Computed values

Crystal; Case; Method; Remark; Core-level F 1s binding-energy shift (relative to F bonded to C in gaseous Hhfac, a mean over 6 such atoms, after adding the adsorbate-free surface's work function) [eV]; Initial-state part of the F 1s shift (relative to F bonded to C in gaseous Hhfac, a mean over 6 such atoms, after adding the adsorbate-free surface's work function) [eV]; Final-state (screening) part of the F 1s shift (relative to F bonded to C in gaseous Hhfac, a mean over 6 such atoms, after adding the adsorbate-free surface's work function) [eV]
TiN(111) with a complete O monolayer at the would-be N positions and 1/3 ML of H bound to O; "F atom (bonded to C; one of 6 alike) of intact adsorbed hexafluoroacetylacetone (enol), θ = 1.08 nm⁻²"; r²SCAN ΔSCF on r²SCAN+rVV10 geometries; "not checked against measurements; an idealized termination; a bond of the surface opens"; -3.03; -1.66; -1.37